{"compound": "Ho3Pt2Ga9", "space_group": "Immm", "method": "r2SCAN", "B0 [GPa]": 101}